Computed values

At the HSE06-D3(BJ)//r2SCAN+rVV10 level, the reaction C2H4(g) → C2H4* (addition to dangling bonds; one C atom bonds to each site) at two neighbouring top atoms (bare C and bare C) on otherwise H-covered diamond(111) (0.88 nm² cell) (remark: not checked against measurements; a structure isn't fully relaxed; its electronic state is in doubt) shows a reaction energy relative to the separated reactants of -4.27 eV.